DFT results

- a-Ga-Zn-O (cation ratio Ga:Zn = 1:2), O atom (bonded to 4 Zn; 2.13 Å from the defect) at an O vacancy with one H 3.9 Å away (charge -1; as H on metal; the missing O was bonded to 4 Zn; the metals nearest to the vacant site are Zn at 1.6 Å, Zn at 1.8 Å, Zn at 1.9 Å, Zn at 2.1 Å and Zn at 2.9 Å): r2SCAN (remark: not checked against measurements; a learned potential made the glass; it may ionize in a larger cell; metals trap two of the electrons, and in HSE06 such forms are almost never as stable as charge +1; without the cell's charged background, about 0.2 eV higher per unit of positive charge; with the core hole its sign may differ) initial-state O 1s core-level binding energy shift relative to the O average in the defect-free film -0.25 eV, initial-state O 1s core-level binding energy shift relative to the same atom in the defect-free structure -0.29 eV
- amorphous multicomponent oxide with In, Ga and Zn cations in a mole ratio of 3:2:1, O atom (bonded to 3 In; to 4 In without the defect; 2.52 Å from the defect) at an O vacancy (charge 0; the missing O was bonded to 2 In, 1 Ga and 1 Zn; nearest metals Zn at 1.5 Å, Ga at 1.7 Å, In at 2.2 Å, In at 2.7 Å and In at 3.2 Å): r2SCAN (remark: not checked against measurements; a learned potential made the glass; with the core hole its sign may differ) initial-state O 1s core-level binding energy shift relative to the O average in the defect-free film -0.07 eV, initial-state O 1s core-level binding energy shift relative to the same atom in the defect-free structure 0.17 eV
- amorphous multicomponent oxide with In, Ga and Zn cations in a mole ratio of 5:1:3, O atom (bonded to 1 In, 1 Ga and 2 Zn; 2.69 Å from the defect) at an O vacancy holding one H (charge +1; as H on metal; the missing O was bonded to 2 In and 2 Zn; nearest metals Zn at 1.8 Å, In at 2.2 Å, In at 2.2 Å, Zn at 2.9 Å and Zn at 3.5 Å): r2SCAN (remark: not checked against measurements; a learned potential made the glass; without the cell's charged background, about 0.2 eV higher per unit of positive charge; with the core hole its sign may differ) initial-state O 1s core-level binding energy shift relative to the O average in the defect-free film 0.15 eV, initial-state O 1s core-level binding energy shift relative to the same atom in the defect-free structure 0.13 eV
- amorphous multicomponent oxide with In, Ga and Zn cations in a mole ratio of 1:3:6, O atom (bonded to 1 In, 1 Ga and 1 Zn; 2.86 Å from the defect) at an O vacancy with one H 3.6 Å away (charge -1; as H on metal; the missing O was bonded to 4 Zn; the metals nearest to the vacant site are Zn at 1.6 Å, In at 1.6 Å, Zn at 1.9 Å, Zn at 3.3 Å and Zn at 3.5 Å): r2SCAN (remark: not checked against measurements; a learned potential made the glass; metals trap two of the electrons, and in HSE06 such forms are almost never as stable as charge +1; without the cell's charged background, about 0.2 eV higher per unit of positive charge; with the core hole its sign may differ) initial-state O 1s core-level binding energy shift relative to the O average in the defect-free film -0.24 eV, initial-state O 1s core-level binding energy shift relative to the same atom in the defect-free structure 0.11 eV